First-principles data

Crystal  Case  Functional  Remark  Free energy of the second transition state (In–P bond breaking) relative to the isolated reactants at 25 °C [kJ mol⁻¹]
neutral In–P bond hydrolysis in In(OH)2(H2O)–PH2 (InP cluster model) in water  6 further explicit waters, in pure water, hydrolysis  PBE0-D3(BJ)/SMD//B3LYP-D4  this method missed its lab check; in ωB97M-V/SMD it lies below a neighboring minimum, so is no barrier from that side; includes the metal's uptake of water; the metal may hold too few waters  25.8